| compound | space group | case | functional | result |
|---|---|---|---|---|
| Au1 V1 | P4/nmm | neutral Au vacancy (Vac_Au), 32-site supercell | HSE06 | density of electronic states g(E) within roughly 0.4 eV on either side of the Fermi level 0.666 states/eV per atom |
| Bi1 P1 S2 Y2 | P-4m2 | - | PBEsol | average volume per atom 21.5 Å^3/atom |